At the r²SCAN+rVV10 level, YAsO (P4/nmm, tetragonal) shows a magnetization M of 0.00 μB per atom.
According to r2SCAN meta-GGA, BaSr₃SbAsO (I4mm, tetragonal) has a magnetization M of 0.00 μB per atom.
According to r2SCAN meta-GGA, Y₂CSe (P6₃/mmc, hexagonal) has a magnetization M of 0.00 μB per atom.
According to r2SCAN meta-GGA, Sr₂Fe₄GeP₃ (P4mm, tetragonal) has a magnetization M of 0.00 μB per atom.